Simulation summary

bixbyite indium oxide (Ia-3, no. 206), In-site Ga, charge +1, spin 1/2, on the In site with 6 O at a mean 2.18 Å, about C1 symmetry, nucleus: In with 6 O at 2.12 to 2.23 Å, 2.23 Å from the atom with the most spin / hybrid DFT (HSE06) (remark: the isotropic part lacks core polarization) / isotropic hyperfine coupling constant a_iso for ¹¹⁵In: -171 MHz / axial component of the ¹¹⁵In hyperfine tensor, (A∥ − a_iso)/2: -4.53 MHz
IGZO (P2/m, no. 10), Ga-site Si next to the Ga vacancy, Ga and Zn ordered in rows, charge -1, spin 1/2, about C1 symmetry, nucleus: In with 6 O at 2.09 to 2.29 Å, 4.83 Å from the atom with the most spin / PBEsol on HSE06 geometries (remark: this charge is never the stable one; the isotropic part lacks core polarization) / isotropic hyperfine coupling constant a_iso for ¹¹⁵In: -26.8 MHz / axial component of the ¹¹⁵In hyperfine tensor, (A∥ − a_iso)/2: 0.95 MHz